Formula & Symmetry & System & Method & Remark & Result \\
\hline
indium gallium zinc oxide (ZnInGaO4) & #160 & point defect Be_{In}, chemically ordered cell, 1E20 defects/cc, each of charge -1, Be relaxes away from the substitutional site, carrier scattering of phonons omitted, direction-averaged & PBEsol (partly with r2SCAN force constants) + T-matrix and Boltzmann transport & the same calculation in r2SCAN missed its lab check on dopants that give free carriers; the defect's scattering is probably a little low; the real, disordered material conducts heat much less well & lattice thermal conductivity at 300 K (free paths limited by boundaries to 20 nm) 4.60 W/(m K); lattice thermal conductivity at 300 K (free paths limited by boundaries to 100 nm) 7.73 W/(m K); lattice thermal conductivity at 300 K (free paths limited by boundaries to 1000 nm) 13.1 W/(m K) \\
amorphous In-Ga-Zn oxide (In:Ga:Zn = 1:3:2) & - & O atom (bonded to 1 Ga and 2 Zn; 3.32 Å from the defect) at interstitial H (charge -1; as a hydroxyl; nearest metals Zn at 2.4 Å, Zn at 2.5 Å, Zn at 2.8 Å, In at 2.9 Å and Ga at 2.9 Å) & LAK on r2SCAN geometries & such values missed their lab check; a learned potential made the glass; metals trap two of the electrons, and in HSE06 such forms are almost never as stable as charge +1 & quadrupole coupling C_Q of ¹⁷O 3.39 MHz \\
single Cu adatom on Cu(110) under 1.5% biaxial compressive strain & - & - & transition-state theory on RPBE with r2SCAN+rVV10's prefactor & not checked against measurements & rate per path of hopping in the second easiest direction (25 °C) 4.3e-05 s⁻¹; rate per path of hopping in the second easiest direction (100 °C) 0.11 s⁻¹; rate per path of hopping in the second easiest direction (250 °C) 850 s⁻¹; rate per path of hopping in the second easiest direction (400 °C) 120000 s⁻¹ \\
Σ9 (114)[1-10] symmetric tilt grain boundary in diamond-cubic Si & - & - & r2SCAN meta-GGA & from thin grains and few k-points, so it can be tenths of an eV off; a lower structure may exist; may depend on the cell's size & highest occupied level relative to the bulk valence band maximum -0.22 eV; lowest empty level relative to the bulk conduction band minimum 0.17 eV \\
HZO (HfZrO4) & #7 & (Si_{Hf} + H_{i}) complex, polar orthorhombic phase, alternating Hf/Zr (001) layers, charge state +1 & r2SCAN meta-GGA & such values missed their lab check, which had only other elements & initial-state Hf 4f binding-energy shift from the perfect crystal (one atom 3.3 Å from the defect's centre) 0.27 eV; initial-state Zr 3d binding-energy shift from the perfect crystal (one atom 3.4 Å from the defect's centre, the lower in value of 2 sorts there) -0.18 eV; initial-state Zr 3d binding-energy shift from the perfect crystal (one atom 3.4 Å from the defect's centre, the higher in value of 2 sorts there) 0.24 eV; initial-state Zr 3d binding-energy shift from the perfect crystal (one atom 4.1 Å from the defect's centre) 0.08 eV; initial-state Zr 3d binding-energy shift from the perfect crystal (one atom 5.8 Å from the defect's centre) 0.29 eV \\
otherwise adsorbate-free InP(001) in the 2×4 mixed-dimer structure & - & reaction H* + H* → H2(g) (recombinative desorption) at the two atoms of one dimer (In-H and P-H), cell cross-section 2.77 nm² parallel to the surface & ωB97M-V//r2SCAN+rVV10 & not checked against measurements & reaction energy (to the separated products) 0.46 eV; reaction energy (to the adsorbed products, before desorption) 0.38 eV; desorption energy of the gaseous product 0.08 eV \\
Σ3 (110) twist grain boundary in fluorite NiSi2 & - & - & RPBE & not checked against measurements & work of separation 1.43 J/m² \\
an isolated pair of neutral Ca and Te atoms & - & lowest electronic state found, relative to the separate atoms & scalar-relativistic LDA & not checked against measurements & interaction energy (2 Å apart) 0.625 eV; interaction energy (2.2 Å apart) -2.176 eV; interaction energy (2.4 Å apart) -3.376 eV \\
perovskite compound CaZrO3 & - & coherent (111) film at 0% biaxial strain, one P21/c domain, pseudocubic axes a, b, c from shortest to longest, 0 K, strain held constant & DFT-LDA & not checked against measurements & mean static permittivity 38.2; static permittivity normal to the film 38.1; static permittivity along a 55.7; static permittivity along b 29.5; static permittivity along c 29.5 \\
L12 Pt3Ag & - & - & r2SCAN+SOC & not checked against measurements & squared Drude plasma energy 30.5 eV² \\
surface of dried amorphous SiO2, with exposed Si atoms under strain and 1.4 free OH per square nanometre & - & surface O atom (bonded to 2 Si; 1.6 Å below the surface's top heavy atom; one of 17 alike) & r2SCAN on r2SCAN+rVV10 geometries & one small patch, and a learned potential made the glass; the surface is metastable, as it has a lower form & Bader charge of O (ground state) -1.60 e; Bader charge of O (with the core hole, counting its charge) -0.91 e; range of the initial-state O 1s shifts over the like atoms (highest less lowest) 0.67 eV \\
clean Cu(111) compared with amorphous SiO2 with an OH density of 4.1 nm⁻² & - & initial uptake of bis(cyclopentadienyl)dimethylhafnium after the inhibitor bis(dimethylamino)dimethylsilane (100 Pa; a full layer wherever it stays), precursor pressure of 10 Pa & transition-state theory on r2SCAN+rVV10 (no better than guessing on published processes) & this method missed its lab check on sticking probabilities; first steps on ideal surfaces, not a film's selectivity; one patch of a glass that a learned potential made; the limits are for a further step that takes 1 s or no time; the slab has a lower form; this approach missed its lab check on selectivity; uptake on Cu(111) may be too high; uptake on SiO2 is rough & lower limit of log10 of the uptake rate on Cu(111) over that on SiO2 (150 °C) 7.6; lower limit of log10 of the uptake rate on Cu(111) over that on SiO2 (250 °C) 5.0; lower limit of log10 of the uptake rate on Cu(111) over that on SiO2 (350 °C) 4.3; upper limit of log10 of the uptake rate on Cu(111) over that on SiO2 (150 °C) 12.3; upper limit of log10 of the uptake rate on Cu(111) over that on SiO2 (250 °C) 10.1; upper limit of log10 of the uptake rate on Cu(111) over that on SiO2 (350 °C) 8.6 \\
bare α-Al2O3(0001) & - & surface Al atom (bonded to 3 O, and to As of the adsorbate; 0.2 Å above the adsorbate-free surface's top heavy atom) beside intact adsorbed AsH3, coverage 0.73 per nm² & r2SCAN on r2SCAN+rVV10 geometries & - & Bader charge of Al (ground state) 2.44 e; Bader charge of Al (with the core hole, counting its charge) 2.79 e \\
gaseous TaCl3I & - & name: trichloroiodotantalum & binary-encounter-Bethe (BEB) theory on Hartree-Fock orbitals with an ωB97M-V threshold & not checked against measurements; Hartree-Fock's electronic state may differ from DFT's & peak total electron-impact ionization cross section 17.7 Å²; electron energy at the peak of the ionization cross section 67 eV \\
the reaction AlH3Cl* → AlH2Cl* + H* on Al-terminated Al3Ti(110) & - & - & RPBE//rev-vdW-DF2 & the saddle is mainly another motion than the bond's breaking & activation barrier from the adsorbed reactant 0.23 eV \\
diamond-cubic germanium & - & (Si_{Ge} + Sn_{Ge}) complex, 0 charge state, lattice parameters fixed at experimental values & r2SCAN meta-GGA & such values missed their lab check; one k-point can split like atoms by about 0.3 eV & initial-state Ge 2p binding-energy shift from the perfect crystal (mean over 3 atoms 3.0 Å from the defect's centre) -0.04 eV; initial-state Ge 2p binding-energy shift from the perfect crystal (mean over 3 atoms 3.3 Å from the defect's centre) -0.13 eV; initial-state Ge 2p binding-energy shift from the perfect crystal (mean over 5 atoms 4.1 Å from the defect's centre) 0.03 eV; initial-state Ge 2p binding-energy shift from the perfect crystal (mean over 3 atoms 5.0 Å from the defect's centre) -0.01 eV \\
splitting of surface-bound HCN into surface-bound CN and one hydrogen adatom on the silicon/titanium-terminated (131) face of C54 TiSi2 (a-axis shortest, c-axis longest) & - & - & harmonic transition-state theory on RPBE//rev-vdW-DF2 & - & log10 of the backward rate constant in s⁻¹ (300 °C, per site at unit coverages) 9.6; log10 of the reaction probability per collision from the gas (300 °C) 0.0 \\
Σ3 (110) twist grain boundary in bcc V & - & - & r2SCAN meta-GGA & - & shortest V-V distance 2.54 Å \\
surface reaction CH3CH(CH3)NC(CH3)NC(CH2)CH3_ads → CH3CH(CH3)NC(CH3)N_ads + CH3CCH2_ads at the Al-terminated (001) surface of θ-CuAl2 & - & - & RPBE//rev-vdW-DF2 & not checked against measurements & reaction energy (each species adsorbed separately) -1.46 eV \\
CH3C(CH)O_ads on cobalt (0001) & - & - & RPBE//rev-vdW-DF2 & the same calculation in rev-vdW-DF2 missed its lab check & formation energy (against CH4(g), H2O(g) and H2(g)) 4.07 eV \\
gas-phase dissociative electron attachment e⁻ + SiMe2F → SiMe2 + F⁻ & - & - & PBE0-D3(BJ)//ωB97X-D3(BJ) & not checked against measurements & thermochemical threshold energy at 0 K 2.32 eV \\
*Mo(CH3)Cl2 → *Mo(CH3)Cl + *Cl over Mo(110) & - & - & r2SCAN+rVV10//rev-vdW-DF2 & this method puts whole depositions too far uphill & reaction energy (each species adsorbed separately) -0.79 eV \\
Si42C10O64 model of amorphous silicon oxycarbide containing 9 at.% carbon and no hydrogen & - & reaction Si-C + NH3 → Si-NH2 + H-C of one molecule with one Si-C bond, at one 2.05 Å bond picked for a low transition state, with the attacked Si bonded to 2 O and 2 C, and the leaving C to 4 Si at angles of 100°, 101° and 113° to the bond, at the transition state & r2SCAN+rVV10 & the glass is a bond-switching model & imaginary wavenumber with the rest of the glass held still 911 cm-1; distance from the attacked Si to the leaving C 3.28 Å; distance from the attacked Si to the molecule's N 1.78 Å; distance from the molecule's N to the transferred H 1.24 Å; distance from the leaving C to the transferred H 1.48 Å \\
pristine W(110) & - & surface W atom (bonded to 10 W, and to F of the adsorbate; level with the adsorbate-free surface's top heavy atom; one of 2 alike) beside reacted hexafluorobutadiene (split into 3 × F (on W) and C4F3 (on W)), adsorption density 0.88 nm⁻² & r2SCAN on r2SCAN+rVV10 geometries & other products may be lower & Bader charge of W (ground state) 0.28 e; Bader charge of W (with the core hole, counting its charge) -0.27 e \\
Al(111) with 3.6 I per nm² on its terrace & - & etch step *AlI2 + *I → AlI3(g) (the Al is an adatom, and takes I from the terrace), 1.10 nm² cell & rev-vdW-DF2//r2SCAN+rVV10 & not checked against measurements; another form of the site takes a further ligand with no barrier & activation barrier -0.01 eV; reverse barrier (from the adsorbed products) 0.32 eV; overall barrier (largest rise from any state to a later one, desorption included) 1.87 eV \\
gaseous CF3CF=CHF & - & name: (Z)-1,2,3,3,3-pentafluoropropene & binary-encounter-Bethe (BEB) theory on Hartree-Fock orbitals with an ωB97M-V threshold & not checked against measurements & total electron-impact ionization cross section at 12 eV 0.0884 Å²; total electron-impact ionization cross section at 15 eV 0.346 Å²; total electron-impact ionization cross section at 20 eV 0.943 Å²; total electron-impact ionization cross section at 30 eV 3.47 Å²; total electron-impact ionization cross section at 50 eV 6.76 Å²; total electron-impact ionization cross section at 70 eV 8.26 Å² \\
clean TiN(100) & - & bis(cyclopentadienyl)ruthenium adsorbed on a full inhibitor layer of acetic acid (bound by AcOH → C2H3O2* + ½ H2; 5.6 per nm²), less one molecule per cell,, cell footprint 1.78 nm² & rev-vdW-DF2//r2SCAN+rVV10 & not checked against measurements & molecular adsorption energy (negative if bound) -0.92 eV \\
O loss from TaO2Br⁺ to give TaOBr⁺ in the gas phase & - & - & ωB97M-V//ωB97X-D3(BJ) & not checked against measurements & dissociation energy at 0 K 4.34 eV \\
gas-phase dissociation PMe2(SMe) → PMe(SMe) + CH3 & - & - & ωB97M-V//ωB97X-D3(BJ) & not checked against measurements & bond dissociation energy at 0 K 2.93 eV \\
a-HfO2 with a surface OH coverage of 6.7 per nm² & - & tetrakis(dimethylamido)hafnium adsorbed on a full inhibitor layer of chlorotrimethylsilane (bound by SiMe3Cl + H* → SiC3H9* + HCl; 2.5 per nm²), less one molecule per cell,, A = 1.19 nm², P = 10 Pa & transition-state theory on HSE06-D3(BJ)//r2SCAN+rVV10 & not checked against measurements; one patch of a glass that a learned potential made; with estimated vibrations & log10 of the equilibrium fractional coverage by the intact molecule, ignoring reactions (250 °C) -3.7 \\
strontium and tantalum co-doped tetragonal-phase ZrO2 (P42/nmc), at 3.12% and 6.25% of cation sites, respectively & - & fully relaxed, single Zr29Ta2SrO64 SQS & r2SCAN meta-GGA & not checked against measurements; the tetragonal cell is distorted, and is tetragonal only on average & shortest edge of the pseudocubic cell 5.103 Å; middle edge of the pseudocubic cell 5.111 Å; longest edge of the pseudocubic cell 5.243 Å \\
binding of Cl⁻ to [FeCl3(H2O)3] in water to give [FeCl4]⁻ and 3 H2O & - & - & ωB97M-V/SMD//B3LYP-D4 with no outer waters & this method missed its lab check; the method's mean absolute error on like measurements is 8.1 log units & log10 of the binding constant at 25 °C 11.0; standard Gibbs energy of reaction at 25 °C -63.0 kJ/mol \\